Simulation summary

Crystal; Space group; System; Method; Remark; (V_alloy − V_host) per B atom [Å3]
AlN; P6_3mc; ordered B-for-Al substitution (1 per 4 Al sites), wurtzite-type Al3BN4, charge-neutral cell with Cm symmetry, B ordered in full (0001) layers; DFT-r2SCAN; "B has broken a bond, so the cell is no longer wurtzite; good to about 1 Å³"; -6.4